DFT results

GaN (gallium(III) nitride), hydrogen-hydrogen pair (H_{i}–H_{i}), most stable configuration of each charge state
functional: HSE06
remark: the pair may not be bound; not checked against measurements
lowest principal value of the force dipole tensor at defect charge q = +2, Fermi level at the top of the valence band (positive when it dilates the crystal): 12.6 eV
intermediate principal value of the elastic dipole tensor (positive = expansive) for charge state +2, Fermi level at the VBM: 16.7 eV
highest elastic dipole principal value for the defect with charge +2, Fermi level at the top of the valence band (expansion positive): 16.9 eV

4H-SiC (space group P63mc), F on C's site, in its lowest form at each charge
functional: r2SCAN
remark: not checked against measurements
lowest principal value of the force dipole tensor at defect charge q = 0 (positive when it dilates the crystal): -5.6 eV
intermediate eigenvalue of the elastic dipole tensor in charge state 0 (positive for lattice expansion): 12.5 eV
highest principal component of the elastic dipole tensor, P_max (charge state 0, positive for expansion of the host): 20.5 eV

α-aluminium oxide, sodium-for-aluminum substitution (Na_{Al}), most stable configuration of each charge state
functional: r2SCAN
remark: not checked against measurements
lowest principal value of the force dipole tensor at defect charge q = -2, Fermi level at the top of the valence band (positive when it dilates the crystal): 2.7 eV
intermediate principal value of the elastic dipole tensor (positive = expansive) for charge state -2, Fermi level at the VBM: 22.3 eV
highest elastic dipole principal value for the defect with charge -2, Fermi level at the top of the valence band (expansion positive): 22.3 eV

α-titanium (space group No. 194), substitutional ruthenium dopant (Ru_{Ti})
functional: PBEsol
remark: this method missed its lab check
algebraically smallest eigenvalue of Pij, the elastic dipole tensor (positive if the crystal expands): -8.8 eV
median of the three elastic dipole tensor eigenvalues (positive when the crystal tends to expand): -4.6 eV
P1 (elastic dipole principal values ordered P1 ≥ P2 ≥ P3, positive for dilatation of the crystal): 2.9 eV

wurtzite AlN (space group P63mc), O on N's site next to a vacancy of N, in the lowest form on its migration path
functional: r2SCAN
remark: the pair may not be bound; a rival form or path lies close; a doubtful electronic state; not checked against measurements
lowest principal value of the force dipole tensor at defect charge q = +2, Fermi level at the top of the valence band (positive when it dilates the crystal): -7.4 eV
intermediate principal value of the elastic dipole tensor (positive = expansive) for charge state +2, Fermi level at the VBM: -7.1 eV
highest elastic dipole principal value for the defect with charge +2, Fermi level at the top of the valence band (expansion positive): 9.9 eV

β-Si3N4 (space group P63/m), interstitial O, in its lowest form at each charge
functional: DD-r2SCAN
remark: a doubtful state; not checked against measurements
lowest principal value of the force dipole tensor at defect charge q = -2, Fermi level at the top of the valence band (positive when it dilates the crystal): -1.3 eV
intermediate principal value of the elastic dipole tensor (positive = expansive) for charge state -2, Fermi level at the VBM: 3.1 eV
highest elastic dipole principal value for the defect with charge -2, Fermi level at the top of the valence band (expansion positive): 16.6 eV

Ge (germanium), fluorine-carbon pair (F_{i}–C_{Ge}), most stable configuration of each charge state
functional: DD-r2SCAN
lowest principal value of the force dipole tensor at defect charge q = -1, Fermi level at the top of the valence band (positive when it dilates the crystal): -9.4 eV
intermediate principal value of the elastic dipole tensor (positive = expansive) for charge state -1, Fermi level at the VBM: -8.7 eV
highest elastic dipole principal value for the defect with charge -1, Fermi level at the top of the valence band (expansion positive): -8.3 eV

HfZrO4 (space group Pc), vacancy of O next to a vacancy of Zr, an ordered alloy, in its lowest form at each charge
functional: HSEsol
remark: the supercell may bias an open shell's anisotropy; not checked against measurements
lowest principal value of the force dipole tensor at defect charge q = -3, Fermi level at the top of the valence band (positive when it dilates the crystal): 1.4 eV
intermediate principal value of the elastic dipole tensor (positive = expansive) for charge state -3, Fermi level at the VBM: 12.4 eV
highest elastic dipole principal value for the defect with charge -3, Fermi level at the top of the valence band (expansion positive): 15.2 eV